Calculated properties

Compound & Space group & System & Method & Remark & Top optical phonon [cm⁻¹] \\
\hline
AlGa4In2P7 & Imm2 & +1% [100] uniaxial strain & r2SCAN meta-GGA & without LO-TO splitting & 448 \\
TiCu4 & I4/m & - & PET-MAD-S 1.6 (machine-learned potential) & without LO-TO splitting & 277 \\